First-principles data

Crystal  Case  Theory  Remark  Maximum magnitude of an atomic moment opposed to the main moment, PAW-sphere integrated [Bohr magnetons]  Maximum local moment magnitude, PAW-sphere integrated [Bohr magnetons]
lone S atom on free-standing graphene with a 90°-rotated C-C bond (Stone-Wales defect)  at the saddle point for passage through the sheet  HSE06-D3(BJ) on r2SCAN+rVV10 geometries  bonds of the sheet break open; the atom heals the defect  0.42  0.51
one P atom on freestanding h-BN monolayer with a 4-atom nanopore (one N and its 3 nearest neighbours missing)  placed at its deepest site  r2SCAN+rVV10  bonds of the sheet break open  0.46  0.55
one HCl molecule on free-standing graphene with a six-atom hole (one ring)  dissociated and chemisorbed  HSE06-D3(BJ) on r2SCAN+rVV10 geometries  one such state, which may not be the lowest  0.55  0.56